Mg2CuGaSe4 (space group I-4, no. 82) | MS-B86bl | E_form -0.82 eV atom⁻¹
GaSbSe2Te (space group P3m1, no. 156) | rev-vdW-DF2 | E_form -0.28 eV atom⁻¹
Zr2FeIn3 (space group P6_3/mmc, no. 194) | HSE06 (remark: not the ground state; doubtful) | E_form -0.19 eV atom⁻¹
La2YNi9 (space group R-3m, no. 166) | PET-OMat-S (machine-learned potential) | E_form -0.34 eV atom⁻¹
Pb3S2Se (space group C2/c, no. 15) | LDA | E_form -0.66 eV atom⁻¹
FePtSi (space group P6_3/mmc, no. 194) | rev-vdW-DF2 | E_form -0.35 eV atom⁻¹
HfZrMoO6 (space group Cm, no. 8) | GGA-PBEsol | E_form -2.95 eV atom⁻¹
Sr4Al5La (space group P4/mmm, no. 123) | GGA-PBEsol | E_form -0.14 eV atom⁻¹